{"compound": "C9H4FeN2O4", "space_group": "P21/c", "system": "(001) surface, ending in H (out of CH2) over N (out of CN), C (out of CH), H (out of CH), C (out of CN), N, CH (out of CH2) and C, from the bulk band edges", "method": "r²SCAN+rVV10", "ionization potential (IP) [eV]": 4.93}
{"compound": "ZrVO4(010) surface", "space_group": "C2/m", "system": "terminated by ZrVO4 over ZrVO4, from the bulk band edges", "method": "HSE06", "ionization potential (IP) [eV]": 6.61}
{"compound": "CsK2Sc(PO4)2(10-10) surface", "space_group": "P-3m1", "system": "terminated by K (out of KPO) over O, PO (out of KPO) and 2 O, from the bulk band edges", "method": "HSE06", "ionization potential (IP) [eV]": 5.82}
{"compound": "double perovskite Ba2InNbO6(111) surface", "system": "terminated by half a plane of In over BaO3, from the bulk band edges", "method": "HSE06", "ionization potential (IP) [eV]": 5.03}
{"compound": "Na2CdCl4(010) surface", "space_group": "Pbam", "system": "terminated by Cl over Cd, from the bulk band edges", "method": "r2SCAN", "ionization potential (IP) [eV]": 7.77}
{"compound": "YCu2O4", "space_group": "I41/a", "system": "(211) surface, ending in Cu over O, from the bulk band edges", "method": "r2SCAN", "ionization potential (IP) [eV]": 5.20}
{"compound": "La3AlCrS7(100) surface", "space_group": "P2_1", "system": "terminated by La over LaS2, from the bulk band edges", "method": "HSE06", "ionization potential (IP) [eV]": 3.81}
{"compound": "Ta2VF12", "space_group": "P-1", "system": "(010) surface, ending in half a plane of F over Ta, half a plane of F and V, from the bulk band edges", "method": "HSE06", "ionization potential (IP) [eV]": 6.81}
{"compound": "Zn3WN4", "space_group": "Pmn21", "system": "(110) surface, ending in Zn over N and Zn, from the bulk band edges", "method": "r2SCAN", "ionization potential (IP) [eV]": 5.64}
{"compound": "C4H8CuN4O8", "space_group": "C2/c", "system": "(110) surface, ending in 2 H over O, from the bulk band edges", "method": "r²SCAN+rVV10", "ionization potential (IP) [eV]": 5.89}
{"compound": "BOS(01-1) surface", "space_group": "P1", "system": "terminated by O over O and 2 B, from the bulk band edges", "method": "r²SCAN+rVV10", "ionization potential (IP) [eV]": 5.90}
{"compound": "AgCuInGaTe4(110) surface", "space_group": "I-4", "system": "terminated by CuInTe2 over Te, from the bulk band edges", "method": "r²SCAN+rVV10", "ionization potential (IP) [eV]": 4.95}
{"compound": "La10S19(100) surface", "space_group": "P4_2/n", "system": "terminated by S over La2S2, from the bulk band edges", "method": "HSE06", "ionization potential (IP) [eV]": 4.85}
{"compound": "Ba2GeSb4S10(101) surface", "space_group": "P4_2/mbc", "system": "terminated by S over half a plane of Ba, half a plane of S, half a plane of Ba, SbS, Sb and SbS, from the bulk band edges", "method": "HSE06", "ionization potential (IP) [eV]": 5.02}
{"compound": "Li7Nb8O24(001) surface", "space_group": "P1", "system": "terminated by O over O, O and 2 Nb, from the bulk band edges", "method": "r2SCAN", "ionization potential (IP) [eV]": 7.40}
{"compound": "BaRuO4F(001) surface", "space_group": "P-1", "system": "terminated by O over F, from the bulk band edges", "method": "r2SCAN", "ionization potential (IP) [eV]": 5.76}